| Formula | Symmetry | Case | Functional | Remark | Result | experiment |
|---|---|---|---|---|---|---|
| barium lanthanum platinum oxide BaLa₂PtO₅ | P4/mbm | La on the Ba site, at the chemical potential limit most favorable to the defect | r²SCAN with HSE06 band edges | - | ΔEf(q = +1) with the Fermi energy at the VBM 0.03 eV; ΔEf(q = 0) with the Fermi energy at the VBM 2.92 eV; ΔEf(q = -1) with the Fermi energy at the VBM 5.95 eV | - |
| InSb₂S₄Cl | C2/m | substitutional Mn on the In site, at the chemical potential limit most favorable to the defect | r²SCAN+rVV10 with HSE06 band edges | - | ΔEf(q = +1) with the Fermi energy at the VBM -0.08 eV; ΔEf(q = 0) with the Fermi energy at the VBM 0.56 eV | - |
| scandium rhodium iridium carbide Sc₂Rh₄Ir₂C | I4/mmm | - | DFT (r2SCAN) | - | Vzz(Ir) -10.8 ×10²¹ V/m²; (Vxx − Vyy)/Vzz at the Ir site 0.00; magnitude of CQ(Ir) 214 MHz; highest-frequency Ir NQR line 107 MHz | - |
| cesium lithium vanadium fluoride Cs₂LiVF₆ | C2/m | - | r²SCAN + spin-orbit coupling | - | orbital moment μL of V for spins parallel to [−0.01 0 1] -0.040 μ_B | - |
| intermetallic CrRh₄IrGa₂ | P4/mmm | - | r²SCAN + spin-orbit coupling | - | magneto-crystalline anisotropy energy density K_MCA -0.53 MJ/m³; magnetic anisotropy energy (MAE) -0.37 meV per magnetic atom | - |
| strontium magnesium molybdenum oxide Sr₂MgMoO₆ | I4/m | substitutional Nb on the Mo site, at the chemical potential limit most favorable to the defect | r²SCAN with HSE06 band edges | - | formation energy with the Fermi level at midgap 0.43 eV | - |
| intermetallic V₅Mn₆Al | Immm | - | r²SCAN + spin-orbit coupling | - | magneto-crystalline anisotropy energy density K_MCA 0.017 MJ/m³; magnetic anisotropy energy (MAE) 0.0016 meV per magnetic atom; μ₀H_a 0.14 T | - |
| Fe₀.₃₉Co₀.₃₄B₀.₂₇ glass | - | - | DFT (r2SCAN) | a learned potential made the glass; the density missed its lab check | tensile modulus 172.986 GPa | - |
| Ti2ReHg | P4/mmm | - | DFT (r2SCAN) | - | Vzz(Hg) -4.14 ×10²¹ V/m²; (Vxx − Vyy)/Vzz at the Hg site 0.00; magnitude of CQ(Hg) 38.8 MHz; highest-frequency Hg NQR line 19.4 MHz | - |
| CdAg₂SiTeS₃ | Cm | - | DFT (r2SCAN) | - | root-mean-square displacement of Ag along one axis at 0 K 0.056 Å; root-mean-square displacement of Cd along one axis at 0 K 0.049 Å; root-mean-square displacement of Si along one axis at 0 K 0.050 Å; root-mean-square displacement of Te along one axis at 0 K 0.042 Å; root-mean-square displacement of S along one axis at 0 K 0.055 Å | - |
| intermetallic V₃Cr₂Pd | P4/mmm | - | r²SCAN + spin-orbit coupling | - | Cr orbital moment for magnetization along the c axis -0.005 μ_B; orbital magnetic moment of chromium with spins along the a axis -0.005 μ_B; orbital magnetic moment of palladium with spins along the a axis -0.002 μ_B | - |
| manganese nickel silicide Mn₂NiSi | I4̄m2 | - | r²SCAN + spin-orbit coupling | - | magneto-crystalline anisotropy energy density K_MCA -0.020 MJ/m³; magnetic anisotropy energy (MAE) -0.0030 meV per magnetic atom | - |
| Cs2GeSe4 | C2/m | - | r²SCAN+rVV10 and r²SCAN | - | hole-polaron mass m_pol 2.1 m_0 | - |
| calcium tantalum oxide Ca₄Ta₆O₁₉ | I23 | - | DFT (r2SCAN) | - | root-mean-square displacement of Ca along one axis at 298 K 0.122 Å; root-mean-square displacement of Ta along one axis at 298 K 0.095 Å; root-mean-square displacement of O along one axis at 298 K 0.098 Å | - |
| Ca₅Si₂Bi | I4/mcm | - | DFT (r2SCAN) | - | mean atomic volume 28 Å^3/atom | - |
| SrS₂O₇ | P1̄ | electron carriers | r²SCAN + spin-orbit coupling | - | thermoelectric power (TEP) at 600 K with doping of 1e+21 per cubic centimetre -34 μV K⁻¹ | - |
| Ni21B6Sb2 | Fm-3m | - | DFT (r2SCAN) | - | energy of the lowest-lying plasmon 18.08 eV | - |
| intermetallic Pd₄AuIn₃ | P4/mmm | - | DFT (r2SCAN) | - | magnitude of CQ(Au) 54.3 MHz; highest-frequency Au NQR line 27.1 MHz | - |
| NpO₂F₂ | R3̄m | - | r²SCAN+rVV10 | - | Vzz(O) 1.20 ×10²¹ V/m²; (Vxx − Vyy)/Vzz at the O site 0.00; magnitude of CQ(O) 0.741 MHz; highest-frequency O NQR line 0.222 MHz; Vzz(F) -4.31 ×10²¹ V/m²; (Vxx − Vyy)/Vzz at the F site 0.00 | - |
| Hf2FeGe | P21/m | - | r²SCAN + spin-orbit coupling | - | orbital moment μL of Fe for spins parallel to [1 0 −0.54] 0.061 μ_B | - |
| intermetallic MgCu₂ | Fd3̄m | - | rev-vdW-DF2 | - | single-crystal elastic constant C33 131 GPa; single-crystal elastic constant C44 45.1 GPa; single-crystal elastic constant C66 45.1 GPa | C44 42.3 GPa |
| barium neodymium protactinium oxide Ba₂NdPaO₆ | Fm3̄m | - | DFT (r2SCAN) | 4f levels left out | formation energy with SOC -3.506 eV atom⁻¹ | - |
| Zn₂MoO₇Te | P2₁ | substitutional Al on the Zn site, Wyckoff position 2a at (0.02, 0, 0.26), chemical potentials most favourable to the defect | r²SCAN with HSE06 band edges | - | formation energy with the Fermi level at midgap 0.19 eV | - |
| intermetallic La₂MnPd₃Sn₄ | P4̄m2 | - | DFT (r2SCAN) | - | elastic shear modulus 18.1 GPa; tensile modulus 50.9 GPa; universal anisotropy index (5G_V/GR + KV/KR − 6) 2.4 | - |
| BiSb₂Te₄ | R3̄m | - | r²SCAN+rVV10 | - | hyperbolic bandwidth 0.03 eV | - |
| intermetallic ZrPt₂Au | I4/mmm | 197Au Mössbauer spectroscopy | DFT (r2SCAN) | - | Au quadrupole splitting -1.78 mm/s; Vzz(Au) -16.8 ×10²¹ V/m²; (Vxx − Vyy)/Vzz at the Au site 0.00 | - |
| I4/mmm Bi2O2Te(112) on P212121 BaSiO3(001) | - | - | r²SCAN+rVV10 with HSE06 band edges | - | band offset CBM(film) − CBM(substrate) -3.10 eV | - |
| cobalt chromium sulfide Co₂CrS₄ | Imma | - | DFT (r2SCAN) | - | Weiss temperature θW -307 K | - |
| Sc₃Fe₂B₂N₃ | I4/mmm | - | r²SCAN + spin-orbit coupling | - | Fe orbital moment for magnetization along the c axis 0.036 μ_B; orbital magnetic moment of iron with spins along the a axis 0.022 μ_B | - |
| intermetallic Zr₂AuAl | Pmmm | - | DFT (r2SCAN) | - | magnitude of CQ(Au) 252 MHz; highest-frequency Au NQR line 143 MHz | - |
| calcium silver fluoride CaAg₂F₆ | P1̄ | - | r²SCAN+rVV10 shifted to the HSE06 gap | - | refractive index n at 38° from [010] (λ = 589 nm) 1.62; principal refractive index at 589 nm (49° from a) 1.84; refractive index n for 589 nm light polarised at 41° to the c axis 2.21 | - |
| tetragonal double perovskite TaYBa₂O₆ | - | Y on the Ba site, at the chemical potential limit most favorable to the defect | r²SCAN with HSE06 band edges | further charges may be stable | ΔEf(q = +1) with the Fermi energy at the VBM -2.37 eV; ΔEf(q = 0) with the Fermi energy at the VBM 2.28 eV; ΔEf(q = -1) with the Fermi energy at the VBM 7.85 eV | - |